Simulation summary

compound & space group & theory & intraband plasma frequency [eV] & v$_{F}$,rms [×10⁵ m/s] & product of electrical resistivity ρ and carrier mean free path λ [×10⁻¹⁶ Ω m²] & minimum plasma energy ħω_p [eV] & largest principal plasma frequency [eV] & resistivity × MFP along the best axis [×10⁻¹⁶ Ω m²] \\
\hline
hexagonal yttrium iridium silicide (Y$_{6}$IrSi$_{2}$) & P$\bar{6}$2m, No. 189 & r2SCAN & 1.94 & 2.56 & 36.1 & 1.67 & 2.39 & 24.7 \\
Ba2LaIn3 & Cmmm & r2SCAN & 2.18 & 3.76 & 43.5 & 1.63 & 2.66 & 29.6 \\
orthorhombic Nb-Pd-Au compound NbPd$_{2}$Au & Pmmn, No. 59 & r2SCAN & 4.13 & 4.17 & 13.4 & 2.98 & 5.78 & 6.96 \\
rhombohedral Mg-Rh-Zn-Sn compound MgRh$_{4}$Zn$_{2}$Sn & R$\bar{3}$m, No. 166 & r2SCAN & 5.45 & 7.47 & 13.0 & 5.13 & 5.60 & 12.5 \\